Crystal	Theory	Remark	Harmonic Gibbs free energy of adsorption at 10 Pa and 200 °C [eV]	Harmonic Gibbs free energy of adsorption at 10 Pa and 300 °C [eV]	Harmonic Gibbs free energy of adsorption at 10 Pa and 400 °C [eV]
HI adsorbed on Al-terminated NiAl(100)	rev-vdW-DF2	this method missed its lab check on binding energies; some starts fell apart, so it may be short-lived	0.70	0.90	1.10
HCHO adsorbed on θ-CuAl₂(101) (Al/Cu-terminated)	rev-vdW-DF2	this method missed its lab check on binding energies	-0.28	-0.02	0.24